Calculated properties

1. CaHf7O15 (space group P1): r²SCAN bulk modulus 185 GPa
2. Cu₂MoBr₆(111̄) surface (space group C2/m): r2SCAN+rVV10 workfunction 6.02 eV
3. RhPd15B8 (space group Cm): r²SCAN formation energy from the elements -0.29 eV atom⁻¹
4. Ba4In2Te2Se5 (space group P4/mbm): r2SCAN+rVV10 total magnetic moment per atom 0.00 μB per atom
5. TiNbC₂ (space group R3̄m), neutral C vacancy, at the C-rich extreme: r²SCAN formation energy E_f 0.40 eV
6. KAg₁₅Al₁₆Te₈Se₂₄ (space group P1): HSEsol calculated band gap including spin-orbit coupling 2.07 eV, ρ_calc 5.07 g/cc, energy above the convex hull of competing phases 32 meV/atom
7. Hf₆CN₂(0001) surface (space group P3̄1m): r²SCAN surface formation energy 2.10 J m⁻²
8. magnesium pyroborate (Mg₂B₂O₅) (space group P1̄): r2SCAN+U, scaled to measurement Mn²⁺ emission energy (r2SCAN+U) 1.94 eV
9. ZnAlAsSe (space group R3m): HSE06 with spin-orbit coupling where it matters, averaged at 300 K, over all directions direction-averaged hole mass from HSE06 0.50 m0
10. MnPt₅(131) surface (space group Cmmm): RPBE hydrogen adsorption energy calculated with the RPBE functional -0.34 eV, RPBE adsorption energy of CH₃ 1.26 eV, RPBE-calculated ΔE_ads(H) − ΔE_ads(CH₃) -1.60 eV
11. AgHg₂GaTe₄ (space group I4̄2m): r2SCAN+rVV10 shear modulus μ 15 GPa, Young's modulus (Y) 41 GPa
12. Zr₂Nb₃Re(101̄7) surface (space group R3̄m): r²SCAN surface formation energy 2.58 J m⁻²
13. InSbTe₂ (space group R3m): r2SCAN+rVV10 elongation of the equilibrium crystal habit 1, particle flatness (Wulff model) 1.25, area fraction of the dominant facet family in the Wulff shape 30 %, area-weighted mean surface energy from the Wulff construction 0.327 J m⁻², nanoparticle formation energy (size 5 nm) -0.070 eV atom⁻¹, equilibrium crystal shape (ECS) sphericity Ψ 0.95
14. La4ThN5 (space group I4/m), interstitial He: r²SCAN He–host binding energy for a single guest atom -1.43 eV, volume occupied by a single inserted He atom 4.7 Å3, M_tot(host cell + one He atom) − M_tot(host cell) 0.00 Bohr magnetons
15. HgBiAs(112̄0) surface (space group P3m1): r2SCAN+rVV10 workfunction 4.22 eV
16. MnHfBr₆ (space group R3): r2SCAN+rVV10 volume per atom 29.6 Å³/atom
17. orthorhombic CrVO4 (space group Cmcm): r2SCAN+U+rVV10 formation energy from the elements -2.35 eV atom⁻¹
18. Ca₂Au₂Bi (space group Cmmm): r2SCAN+rVV10 ρ_calc 9.14 g/cc, energy above the convex hull of competing phases 0 meV/atom, cohesive energy (E_coh) 3.76 eV atom⁻¹, N(E_F) 0.24 per eV per atom
19. SnVO₄ (space group I4₁md): r2SCAN+U total magnetic moment per atom 0.00 μB per atom
20. NaHgI₃ (space group C2/c): r2SCAN+rVV10 ρ_calc 5.16 g/cc, energy above the convex hull of competing phases 32 meV/atom, cohesive energy (E_coh) 2.00 eV atom⁻¹
21. Y₃Ni₆Sn₅ (space group Immm): r²SCAN formation energy from the elements -0.52 eV atom⁻¹
22. B3 beryllium sulfide: r²SCAN ρ_calc 2.36 g/cc, cohesive energy (E_coh) 4.60 eV atom⁻¹ [experiment: density 2.36 g/cm³ (cubic, 298 K), cohesive energy 4.27 eV per atom (heats of formation)]
23. ScHf5 (space group P-62m): r²SCAN total magnetic moment per atom 0.00 μB per atom
24. Y2SiTe (space group I41/amd), (100) surface: r²SCAN molecular CH₄ adsorption energy (DFT, r2SCAN) -0.18 eV
25. TaPd₆Cu₅ (space group Pmmm): r²SCAN formation energy from the elements -0.24 eV atom⁻¹
26. Ir₅ZnGa₄ (space group P4/mmm): r²SCAN total magnetic moment per atom 0.00 μB per atom
27. Sb₃Te₂Se₂ (space group C2/m): r2SCAN+rVV10 ρ_calc 6.05 g/cc, energy above the convex hull of competing phases 80 meV/atom, cohesive energy (E_coh) 2.81 eV atom⁻¹, N(E_F) 0.39 per eV per atom
28. La2Pd2O7 (space group Fd-3m), (110) surface: r²SCAN (remark: may be polar) surface formation energy 1.30 J m⁻²
29. Zr₃Fe₄Ge₄ (space group Immm): r²SCAN total magnetic moment per atom 0.00 μB per atom
30. IrPd2Be3 (space group P4/mmm), (001) surface: learned potential, on a structure that it relaxed and DFT didn't H adsorption energy from a machine-learned potential (geometry optimized with that potential, not DFT) -0.24 eV, CO adsorption energy from a machine learning potential (structure relaxed with that potential, not DFT) -1.22 eV, MLIP adsorption energy of H relative to that of CO (MLIP-relaxed structure, no DFT relaxation) 0.98 eV
31. TiMn₂Al₅ (space group I4/mmm): r²SCAN bulk modulus 112 GPa
32. Ca₂SnGe₂ (space group P4/mbm): r²SCAN volume per atom 24.5 Å³/atom